DFT results

[r²SCAN] Rh3SbTe [No. 26]: resistivity–mean free path product along the worst axis = 44.1 ×10⁻¹⁶ Ω m²
[r²SCAN+rVV10] platinum hexafluoride [No. 62]: resistivity–mean free path product along the worst axis = 58.4 ×10⁻¹⁶ Ω m², degree of transport spin polarisation = -100 %
[r²SCAN] Co2PdZn8 [No. 71]: resistivity–mean free path product along the worst axis = 24.7 ×10⁻¹⁶ Ω m²
[r²SCAN] Sc9ZrAl2 [No. 123]: resistivity–mean free path product along the worst axis = 36.5 ×10⁻¹⁶ Ω m²
[r²SCAN] Pd4AuZn5 [No. 123]: resistivity–mean free path product along the worst axis = 13.0 ×10⁻¹⁶ Ω m²
[r²SCAN] Ca2PdGa6 [P-3m1]: resistivity–mean free path product along the worst axis = 14.0 ×10⁻¹⁶ Ω m²
[r²SCAN] Mg3RuRh2In3 [No. 189]: resistivity–mean free path product along the worst axis = 19.5 ×10⁻¹⁶ Ω m²
[r²SCAN] LaNi2Al2 [No. 129]: resistivity–mean free path product along the worst axis = 30.3 ×10⁻¹⁶ Ω m²
[r²SCAN] SrIrPdGaSn [No. 129]: resistivity–mean free path product along the worst axis = 24.6 ×10⁻¹⁶ Ω m²
[r²SCAN] Ti3PdC2 [P63/mmc]: resistivity–mean free path product along the worst axis = 13.4 ×10⁻¹⁶ Ω m²
[r²SCAN] Ca3Pt4Ge4 [Immm]: resistivity–mean free path product along the worst axis = 26.3 ×10⁻¹⁶ Ω m²
[r²SCAN] HfPd4Pt3 [No. 71]: resistivity–mean free path product along the worst axis = 20.7 ×10⁻¹⁶ Ω m²
[r²SCAN] La2MgNi2 [Cmmm]: resistivity–mean free path product along the worst axis = 22.3 ×10⁻¹⁶ Ω m²
[r²SCAN] ThNbC2 [No. 62]: resistivity–mean free path product along the worst axis = 34.1 ×10⁻¹⁶ Ω m²
[r²SCAN] Y5MgRh4 [No. 123]: resistivity–mean free path product along the worst axis = 22.3 ×10⁻¹⁶ Ω m²
[r²SCAN] MnPt15In4 [No. 123]: resistivity–mean free path product along the worst axis = 18.4 ×10⁻¹⁶ Ω m², degree of transport spin polarisation = 2 %